Calculated properties

r2SCAN meta-GGA predicts that the neutral arsenic vacancy in beta-BaZn2As2 (relative to the pure elements, supercell of 25 atoms) (remark: doubtful: it includes the strain energy of another functional's geometry) has an E_form of 2.19 eV.
DFT-LDA gives a neutral phosphorus-on-boron antisite defect (3-fold site) in B2NP [#156] (relative to the pure elements, supercell of 36 atoms) (remark: doubtful: it includes the strain energy of another functional's geometry) an E_form of 2.09 eV.
SevenNet-l3i5 (machine-learned potential) gives the neutral gallium vacancy in zinc blende GaP [#216] (32-atom cell, Ga-rich growth conditions) an E_form of 3.02 eV.
RPBE gives a neutral Al-on-In antisite in CdAlInTe4 [I-4] (35-atom cell, from the pure elements) an E_form of -0.28 eV.